Calculated properties

HSE06+D3(BJ) run on C4N5S3 (space group P-1), at 3 GPa finished: electronic DOS in a window of about ±0.4 eV centered on the Fermi energy = 0.121 states/eV per atom
rev-vdW-DF2 run on TaW2SnS8 (tantalum tungsten tin sulfide) (space group P3m1, no. 156) finished: electronic DOS in a window of about ±0.4 eV centered on the Fermi energy = 0.232 states/eV per atom
MS0 run on Nb4CrB6 (niobium chromium boride) (space group Cmmm, no. 65) finished: electronic DOS in a window of about ±0.4 eV centered on the Fermi energy = 0.264 states/eV per atom, near-EF spin polarization = 18.28 %, largest single-site spin moment (m_max) = 2.213 μ_B
DFT (PBEsol) run on Nb2CrMn3Ni6 (space group C2/m) (remark: doubtful) finished: electronic DOS in a window of about ±0.4 eV centered on the Fermi energy = 0.673 states/eV per atom, near-EF spin polarization = -46.16 %, largest single-site spin moment (m_max) = 2.436 μ_B
r²SCAN+D4 run on La4In5S13 (lanthanum indium sulfide) (space group Pbam, no. 55) finished: electronic DOS in a window of about ±0.4 eV centered on the Fermi energy = 0.150 states/eV per atom
optPBE-vdW run on Nb-Co-Rh compound Nb3Co2Rh (space group Cm, no. 8) finished: electronic DOS in a window of about ±0.4 eV centered on the Fermi energy = 1.131 states/eV per atom
DFT (PBEsol) run on Ga2In4N3As3 (space group P-4m2, no. 115) finished: electronic DOS in a window of about ±0.4 eV centered on the Fermi energy = 0.184 states/eV per atom
DFT (PBEsol) run on PtCo2SiGe (space group Amm2, no. 38), 6 GPa finished: electronic DOS in a window of about ±0.4 eV centered on the Fermi energy = 0.789 states/eV per atom, largest single-site spin moment (m_max) = 0.806 μ_B